Computed values

triclinic Ca<sub>2</sub>Y<sub>2</sub>HfSi<sub>3</sub>O<sub>13</sub> [P-1, No. 2]; G0W0 from r2SCAN; calculated E<sub>g</sub> (G0W0) 6.65 eV
trigonal Si<sub>4</sub>C<sub>4</sub>F [P-3m1, No. 164]; G0W0 from r2SCAN; calculated E<sub>g</sub> (G0W0) 2.23 eV
monoclinic BiSc<sub>2</sub>SbO<sub>8</sub> [P2/c, No. 13]; G0W0 from r2SCAN; calculated E<sub>g</sub> (G0W0) 3.46 eV
Bi2WO6 [C2/m]; G0W0 from r2SCAN; calculated E<sub>g</sub> (G0W0) 3.27 eV
monoclinic PtBr<sub>2</sub>F<sub>2</sub> [P2<sub>1</sub>/c, No. 14]; G0W0 from r2SCAN; calculated E<sub>g</sub> (G0W0) 2.87 eV
hexagonal CsDyO<sub>2</sub> [P6<sub>3</sub>/mmc, No. 194]; G0W0 from r2SCAN (remark: 4f levels left out); calculated E<sub>g</sub> (G0W0) 4.90 eV
tetragonal AgIn<sub>5</sub>Te<sub>4</sub>Se<sub>4</sub> [P-42m, No. 111]; G0W0 from r2SCAN; calculated E<sub>g</sub> (G0W0) 0.94 eV
rhombohedral Y<sub>3</sub>ScO<sub>6</sub> [R-3, No. 148]; G0W0 from r2SCAN; calculated E<sub>g</sub> (G0W0) 6.81 eV
monoclinic Cs<sub>3</sub>Ba<sub>2</sub>TaO<sub>6</sub> [C2/m, No. 12]; G0W0 from r2SCAN; calculated E<sub>g</sub> (G0W0) 4.28 eV
Sr3As2S6 [R3c], against: CdTe; G0W0 from r2SCAN; calculated E<sub>g</sub> (G0W0) 3.34 eV
V2W2O11 [C2/m]; G0W0 from r2SCAN; calculated E<sub>g</sub> (G0W0) 2.34 eV
tetragonal ordered Mg<sub>0.5</sub>Hg<sub>0.5</sub>S [P-4m2, No. 115]; G0W0 from r2SCAN; calculated E<sub>g</sub> (G0W0) 1.68 eV